Simulation summary

Q: What does BEEF-vdW give for Cu4Zn2SiGeS8 in C2?
A: The effective mass of electrons is 0.22 m_e.

Task: estimate the rigid-ion Morse (force field) result for BaAl2ZrO6 in P21/c.
Answer: V/N 13.3 Å³/atom

Q: What does DFT-HSE06 give for monoclinic K4LiCuAsP in Cm?
A: The formation energy is -0.45 eV atom⁻¹.

Task: estimate the PET-OMAD-S (machine-learned potential) result for tetragonal Nb2Al intermetallic in I4/mmm.
Answer: bulk modulus B0 136 GPa